Calculated properties

Compound	Method	Re Hirshfeld charge (first product) [e]	new C–Cl bond length in the second product [Å]	MBO(C–Cl) for the new bond in the second product	q_Hirshfeld(C) in product 2 [e]
abstraction reaction ReCl5 + CH3 → ReCl4 + CH3Cl in the gas phase	ωB97X-D3(BJ)	0.44	1.77	0.97	-0.08